We ran MACE-MPA-0 (machine-learned potential) on In$_{5}$FeY (P4/mmm, no. 123) and found that its compression modulus is 68 GPa.

We ran MACE-MPA-0 (machine-learned potential) on Cd$_{2}$La$_{2}$Ge (Cmcm, no. 63) and found that its compression modulus is 48 GPa.

When RhTiP (Pnma, no. 62) is calculated with PET-OMat-S (machine-learned potential), the compression modulus is 202 GPa.

When Ru$_{4}$La$_{2}$GeSb$_{3}$ (P-4m2, no. 115) is calculated with SevenNet-0 (machine-learned potential), the compression modulus is 125 GPa.